Computed values

PET-OMAD-S (machine-learned potential) predicts that ordered Si0.5Ge0.5 (Pmma, no. 51) has an energy per atom referenced to the I212121 atomic arrangement of 1.540 meV atom⁻¹.
TPSS gives ordered Sn0.125Si0.375Ge0.5 (P-4m2, no. 115) (remark: doubtful: it includes the strain energy of another functional's geometry) an energy per atom referenced to the I212121 atomic arrangement of 7.171 meV atom⁻¹.
LDA predicts that GeSSe (Pc, no. 7) (remark: doubtful: it includes the strain energy of another functional's geometry) has an energy per atom referenced to the I212121 atomic arrangement of 1.450 meV atom⁻¹.
PBE predicts that AgInSTe (C2, no. 5) (ordered C2 structure) has an energy per atom referenced to the I212121 atomic arrangement of 2.925 meV atom⁻¹.
PBE+D3 gives SSeSn (C2, no. 5) (ordered C2 structure) (remark: doubtful: it relaxed to a cell whose proportions differ from the given one's by over 8%) an energy per atom referenced to the I212121 atomic arrangement of 0.783 meV atom⁻¹.
r2SCAN predicts that AgGaSSe (C2) (C2 order) (remark: doubtful: it includes the strain energy of another functional's geometry) has an energy per atom referenced to the I212121 atomic arrangement of 3.662 meV atom⁻¹.
PET-MAD-S 1.6 (machine-learned potential) predicts that CuGaSTe (Pmm2, no. 25) has an energy per atom referenced to the I212121 atomic arrangement of 8.329 meV atom⁻¹.
PBE gives CuGaSSe (Pmm2, no. 25) an energy per atom referenced to the I212121 atomic arrangement of 9.967 meV atom⁻¹.
Stillinger-Weber (force field) predicts that ordered CdS0.5Se0.5 (P-4m2, no. 115) (ordered P-4m2 structure with 67% unlike-atom pairs) has an energy per atom referenced to the I212121 atomic arrangement of 0.891 meV atom⁻¹.
PBE+D3 predicts that BeCOSi (Pmm2, no. 25) (remark: doubtful: it includes the strain energy of another functional's geometry) has an energy per atom referenced to the I212121 atomic arrangement of 7.038 meV atom⁻¹.